Calculated properties

According to r2SCAN, the (0001) face of hafnium lead carbide Hf₄Pb₂C₃ in P6̄m2, no. 187 (remark: on the first side of (0001), next to Pb) has an Ea(H₂(g) dissociative adsorption, r2SCAN) of 1.62 eV, a H₂ dissociated-state energy with the fragments next to each other (r2SCAN meta-GGA) of 1.15 eV and a transition-state (TS) energy for H₂ splitting at the r2SCAN level of 1.62 eV.